{"compound": "Th4Ge3Bi(010) surface", "space_group": "Cmcm", "method": "r²SCAN+rVV10", "surface energy σ [J m-2]": 0.55}
{"compound": "Ta3Ru8Sn5", "space_group": "R-3m", "method": "r2SCAN", "cell volume per atom [Å³ per atom]": 16.3}